Computed values

crystal  symmetry  system  method  result
B2 MgAu  -  -  PBEsol  density of states within about 0.2 eV of the Fermi level 0.271 states/eV per atom; mean Fermi velocity 13.05 10⁵ m/s; shear modulus (Hill average) 33.20 GPa; Young's modulus (Hill average) 89.05 GPa; elastic constant C11 112.0 GPa; elastic constant C12 84.15 GPa
InGa5N6  Cm  uniaxial [001] strain of +2%  PBEsol  hole mass (harmonic mean over directions) 0.380 m_e; energy relative to the unstrained cell 4.448 meV/atom; uniaxial stress, positive in tension 6.098 GPa